Formula & Symmetry & experiment & Method & ΔEf [eV atom⁻¹] \\
\hline
Co2As2O7 & C2/m & - & r2SCAN+U & -1.19 \\
tetragonal Li3V4N8 & P-4 & - & r²SCAN & -0.78 \\
antifluorite sodium telluride & - & formation enthalpy -349.4 kJ/mol (298 K) & r2SCAN+rVV10 & -1.11 \\
monoclinic iron(III) tantalate & P2/c & - & r2SCAN+U & -2.59 \\
KPt2Pb & R-3m & - & r2SCAN+rVV10 & -0.11 \\
monoclinic Rb8Pd3Sb8 & C2/m & - & r2SCAN+rVV10 & -0.55 \\
monoclinic CuRhTeSe3 & Pm & - & r²SCAN & -0.29 \\
monoclinic Mn4FeH3 & C2/m & - & r²SCAN & 0.04 \\
orthorhombic NaSbO2(OH)2 & Fdd2 & - & r2SCAN+rVV10 & -1.51 \\
Hf3Nb6Se & Cmcm & - & r2SCAN+rVV10 & -0.21 \\
ThGeO4 & P6222 & - & r²SCAN & -2.90 \\
cubic BaNi2F6 & Fm-3m & - & r2SCAN+U & -2.93 \\